Simulation summary

Ag3 As2 Ca3 P1 in P-62m, hexagonal / RPBE / highest zone-center phonon frequency of the computed cell: 226.4 cm-1
Al2 C1 S1(11-20) in R3m, rhombohedral, 10.4 Å thick layer / PBE / ionisation energy: 4.8 eV
Al1 Ga3 Sb4 in Cm, monoclinic, neutral Ga-on-Al antisite (GaAl) (site 1 of 2), supercell size: 32 atoms / AM05 / calculated width of the largest electronic gap close to EF: 0.214 eV / calculated energy separation between the highest filled and lowest empty states: 0.214 eV
InLiO in P4/mmm, (110) surface, 4.1 Å film / PBE (remark: doubtful: it includes the strain energy of another functional's geometry) / surface energy γ: 0.3 J/m²
Fe2SeTe in P4mm, sheet, 1 layer / LDA (remark: doubtful) / work function Φ: 4.4 eV
zinc-blende InSb in F-43m, neutral Sb vacancy, 32-atom cell, In-rich / PBE / formation enthalpy: 2.0 eV
zinc-blende GaN in F-43m, Si substituting for Ga, 1 in 16 / PBEsol / substitution energy: 0.0 eV
I1 Tl1 in I4/mmm, tetragonal, neutral Tl interstitial (Tl_{i}), (001)-oriented, in-plane biaxial strain of +1%, supercell size 32 atoms / PBE / displacement d_max of the most displaced host atom: 0.332 Å